rhombohedral ZnInGaO$_{4}$ (R3m, No. 160), chromium replacing zinc | hybrid DFT (HSE06) (remark: less sure for a partly filled d or f shell; a charge may not be stable; the host's gap may be too narrow; this method missed its lab check) | transition level above valence band (+3/+2): 0.28 eV | transition level below conduction band (+3/+2): 2.76 eV
diamond cubic Si, platinum interstitial, charge +1, spin 1/2, about C2h symmetry, nucleus: Si with 4 Si at 2.35 to 2.37 Å, 3.75 Å from the atom with the most spin, mean of 4 alike | hybrid DFT (HSE06) (remark: probably depends on the cell's size) | net spin on the atom (in its Voronoi cell): 0.011 electrons | net s spin on the atom (in its PAW sphere): 0.001 electrons | net p spin on the atom (in its PAW sphere): 0.005 electrons
polar dissociation of an isolated TeF$_{6}$ molecule to TeF$_{5}$⁺ and F⁻ by electron impact | B2GP-PLYP-D3(BJ)//ωB97X-D3(BJ) (remark: not checked against measurements) | thermochemical threshold energy at 0 K: 11.56 eV
elementary step CNH* + * → CN* + H* on tetragonal MoSi$_{2}$(112) with Si termination | harmonic transition-state theory on rev-vdW-DF2 (remark: this method missed its lab check on barriers) | log10 of the forward rate constant in s⁻¹ (200 °C): 3.4 | log10 of the forward rate constant in s⁻¹ (300 °C): 5.4 | log10 of the forward rate constant in s⁻¹ (400 °C): 6.7 | log10 of the backward rate constant in s⁻¹ (300 °C, per site at unit coverages): 1.2
Hf interstitial near the m-HfO$_{2}$(001)/a-SiO$_{2}$ interface, 1.1 Å into the amorphous SiO2 from interface 2, bonded to 5 O at charge +4, bonded to 6 O at charge -2 | hybrid DFT (HSE06) (remark: one site in one model; the defect moves or rebonds away from this site) | net spin moment (charge state +4): 0.00 μB | length of the Hf atom's shortest bond, to O (charge state +4): 1.912 Å | intrinsic atomic orbital (IAO) charge of the Hf atom (charge state +4): 1.69 e
surface reaction between N(CH$_{3}$)$_{2}$* and N$_{2}$H$_{4}$* giving HN(CH$_{3}$)$_{2}$* and NH$_{2}$NH* on molybdenum (111) | harmonic transition-state theory on RPBE//rev-vdW-DF2 | log10 of the forward rate constant in s⁻¹ (200 °C, per site at unit coverages): 11.9 | log10 of the forward rate constant in s⁻¹ (300 °C, per site at unit coverages): 12.1 | log10 of the forward rate constant in s⁻¹ (400 °C, per site at unit coverages): 12.2 | log10 of the backward rate constant in s⁻¹ (300 °C, per site at unit coverages): 5.0
Co_5 cluster on 1L-WS$_{2}$, lowest form found, unreacted with the surface | r²SCAN+rVV10 (remark: this method missed its lab check) | binding energy per atom against isolated adatoms (positive if bound): 0.64 eV | energy to detach one atom as an isolated adatom: 0.75 eV | binding energy per atom against free atoms (positive if bound): 2.79 eV
Ru(0001)-p(2×2)-O (θ = 1/4, hcp sites), S atom (bonded to H and C, and to Ru of the surface; donating an H bond to O) of intact adsorbed EtSH, coverage 0.99 per nm² | r²SCAN ΔSCF on r²SCAN+rVV10 geometries (remark: its lab check passed, but had no case like this) | core-level S 2p3/2 binding energy (from the Fermi level, calibrated to one measured line): 163.28 eV
a-InGaZnO (In:Ga:Zn = 1:3:6), O atom (bonded to 1 In, 1 Ga and 1 Zn; 3.62 Å from the defect) at interstitial H (charge -1; as H on metal; nearest metals Ga at 1.6 Å, Ga at 2.3 Å, Zn at 2.6 Å, Zn at 3.1 Å and Zn at 3.3 Å) | DFT (r2SCAN) (remark: not checked against measurements; a learned potential made the glass; usually not the lowest form at this charge; without the cell's charged background, about 0.2 eV higher per unit of positive charge; with the core hole its sign may differ) | initial-state O 1s binding-energy shift (relative to its element's mean in the defect-free film): -0.31 eV | initial-state O 1s binding-energy shift (relative to the same atom without the defect): 0.03 eV
Cu(111) (clean surface), N atom (in N2; bonded to N) of reacted N2O (split into N2 (on Cu) and O (on Cu)), coverage 1.14 per nm² | r²SCAN+rVV10 (remark: other products may be lower) | bond length N-N: 1.10 Å | height above the adsorbate-free surface's top heavy atom: 3.2 Å
amorphous HfO$_{2}$ with 6.7 OH per 100 Å² of surface, reaction Hf(NMe2)4 → HfC8H24N4(H)* (in which the surface's O-H bond parts, with what it took from the surface in brackets; Hf(NMe2)4 = tetrakis(dimethylamido)hafnium) at a full inhibitor layer of ethanethiol (bound by EtSH + OH* → C2H5S* + H2O; 3.3 per nm²), less one molecule per cell,, 1.19 nm² cell, gas at 10 Pa | transition-state theory on r²SCAN+rVV10 (remark: not checked against measurements; one patch of a glass that a learned potential made; the product can fall back, so it assumes a further step that takes 1 s; with estimated vibrations) | log10 of the net rate per site in s⁻¹, ignoring competing reactions (150 °C): 0.1 | log10 of the net rate per site in s⁻¹, ignoring competing reactions (250 °C): -3.9 | log10 of the net rate per site in s⁻¹, ignoring competing reactions (350 °C): -6.6
m-phase HfO$_{2}$(001) contacted on both sides by TaC(001), O atom (bonded to 3 Hf at 2.06 to 2.14 Å; 5.4 Å into the monoclinic HfO2(001) from the electrode's outer plane) in a stack | PBEsol ΔSCF on r²SCAN geometries (remark: atoms' shifts narrowly missed their lab check; one small model of the interface; the oxide's binding energies are probably too high) | core-level O 1s binding energy (from the Fermi level, calibrated to one measured line): 531.29 eV
tetragonal Mg$_{2}$Ga$_{5}$ (I4/mmm, No. 139), r2SCAN structure | hybrid DFT (HSE06) | mean Fermi velocity: 10.5 ×10⁵ m/s
bare W(110), tetrakis(ethylmethylamido)hafnium adsorbed on a full inhibitor layer of aniline (bound by aniline → C6H6N* + ½ H2; 2.0 per nm²), 1.48 nm² cell | rev-vdW-DF2//r²SCAN+rVV10 (remark: not checked against measurements) | molecular adsorption energy (negative if bound): -0.98 eV
tetragonal rutile SnO$_{2}$, iron replacing tin, charge 0, spin 2, about D2h symmetry, nucleus: O with 3 Sn at 2.05 to 2.07 Å, 4.69 Å from the atom with the most spin, mean of 2 alike | hybrid DFT (HSE06) | isotropic ¹⁷O hyperfine coupling a: -1.80 MHz | axial ¹⁷O hyperfine coupling b (A∥ = a + 2b): -0.37 MHz | quadrupole coupling eQVzz/h of ¹⁷O: 6.53 MHz | field-gradient asymmetry η: 0.19 | net spin on the atom (in its Voronoi cell): 0.007 electrons | net s spin on the atom (in its PAW sphere): 0.001 electrons
hexagonal LaTiGe$_{3}$ (P6$_{3}$/mmc, No. 194), r2SCAN structure | DFT-PBEsol | product ρλ of resistivity and mean free path (constant mean free path, along a): 36.4 ×10⁻¹⁶ Ω m² | product ρλ of resistivity and mean free path (constant mean free path, along c): 32.1 ×10⁻¹⁶ Ω m² | product ρλ of resistivity and mean free path (constant mean free path, from the conductivity's mean over directions): 34.9 ×10⁻¹⁶ Ω m²
the gas-phase reaction GeCl3(acac) → GeCl2(acac) + Cl, acac: acetylacetonato | ωB97M-V//PBE0-D3(BJ) | bond dissociation enthalpy at 298 K: 335.4 kJ/mol | Gibbs energy of reaction at 298 K and 1 bar: 293 kJ/mol | Gibbs energy of reaction at 500 K and 1 bar: 265 kJ/mol | Gibbs energy of reaction at 700 K and 1 bar: 237 kJ/mol
orthorhombic CaAuIn (Pnma, No. 62), r2SCAN structure, axes b < a < c | r²SCAN + Boltzmann transport with a constant mean free path (remark: this method missed its lab check) | ordinary weak-field Hall coefficient at 295 K (negative if electron-like) (field along a): 0.736 ×10⁻¹⁰ m³/C | ordinary weak-field Hall coefficient at 295 K (negative if electron-like) (field along b): -5.25 ×10⁻¹⁰ m³/C | ordinary weak-field Hall coefficient at 295 K (negative if electron-like) (field along c): -3.68 ×10⁻¹⁰ m³/C | ordinary weak-field Hall coefficient at 295 K (negative if electron-like) (averaged over directions): -2.73 ×10⁻¹⁰ m³/C
the reaction cyclo[CH(SiH)CHCHCHCH]* → (Cp)* + SiH* on Si-terminated C54-TiSi2(111) | optB88-vdW//rev-vdW-DF2 (remark: not checked against measurements; the surface itself rearranges) | reaction energy (each species adsorbed separately): -0.12 eV
AlH$_{2}$(CH$_{2}$CHCH$_{2}$)(ads) → AlH$_{2}$(ads) + CH$_{2}$CHCH$_{2}$(ads) on mixed-terminated (Al/Ir) IrAl(110) | harmonic transition-state theory on optB88-vdW//rev-vdW-DF2 (remark: the same calculation in rev-vdW-DF2 missed its lab check on barriers; a bond is so stretched that an adsorbate may be little more than its pieces; the barrier may be far too high, as the path may not begin at the reactant's lowest pose; an earlier saddle may be higher) | log10 of the forward rate constant in s⁻¹ (200 °C): -2.5 | log10 of the forward rate constant in s⁻¹ (300 °C): -0.1 | log10 of the forward rate constant in s⁻¹ (400 °C): 1.5 | log10 of the backward rate constant in s⁻¹ (300 °C, per site at unit coverages): -1.6
vacant O site near the boundary between non-crystalline Al$_{2}$O$_{3}$ and non-crystalline In$_{3}$GaZn$_{2}$O$_{8}$, 3.2 Å into the amorphous Al2O3 from interface 1, at a site bonded to 3 Al, Fermi level at the VBM of amorphous In3GaZn2O8, against O2 molecules | DFT (r2SCAN) (remark: one site in one model; not converged with the cell's size; a lower structure may be missing; not checked against measurements) | formation energy (charge +2): 0.46 eV
substitutional Mo on one Si site 2.7 Å below the Si-terminated IrSi(011) surface, axes b < a < c | BEEF-vdW on rescaled rev-vdW-DF2 geometries (remark: the same calculation in rev-vdW-DF2 missed its lab check on pure metals; a whole plane shifted sideways, so it may depend on the slab's size) | substitution energy (Mo taken from solid Mo, Si returned to solid Si): 2.07 eV
gaseous ScCl2(NHMe), name: dichloro(methylamido)scandium | B2GP-PLYP-D3(BJ)//ωB97X-D3(BJ) (remark: not checked against measurements) | vertical ionization energy: 9.44 eV | adiabatic ionization energy: 8.72 eV | vertical electron affinity: 0.78 eV | adiabatic electron affinity: 0.99 eV | anion vertical detachment energy: 1.18 eV
Si2N2O (Cmc21), N on O's site next to O on N's site, charge -2, C1 symmetry | HSE06 at r²SCAN's lattice (remark: the structure may be metastable in r2SCAN) | mean distance from O to 2 Si neighbours (for the defect's O): 1.781 Å